DFT results

| Formula | Space group | System | Theory | Electronic dielectric constant supplied to AMSET |
|---|---|---|---|---|
| LaTiSbO6 | P312, trigonal | temperature: 300, carriers: electrons, doping: 19 | DFT-r2SCAN | 4.2 |